## Fm-3m SrF2(111) on monolayer MoTe2
r2SCAN+rVV10 results
remark: an idealized interface; this method failed its lab check
reciprocal of the relaxed-ion interface capacitance per unit area: 6.3 m²/F
ΔEOT in the static (relaxed-ion) limit: 2.2 Å